{"formula": "nitrided SiO2 film on the polar 4H-SiC surfaces", "case": "C atom (bonded to 2 O at 1.37 to 1.39 Å and 2 Si at 1.90 to 1.92 Å; bonded to the added O; 0.5 Å into the 4H-SiC from the interface at the C face (000-1) of 4H-SiC) at interstitial O (charge 0; 0.5 Å into the 4H-SiC from the interface at the C face (000-1) of 4H-SiC) in a stack", "xc": "HSE06", "remark": "one small model of the interface; a lower structure may be missing", "q_C (IAO, ground state) [e]": -0.09}